Calculated properties

formula & space group & theory & ΔE(VB1–VB2) [eV] \\
\hline
Tm2H2BrCl3 & P3m1 & r2SCAN+rVV10 & 0.30 \\
CaCuScTe3 & Pnma & r2SCAN+rVV10 & 0.00 \\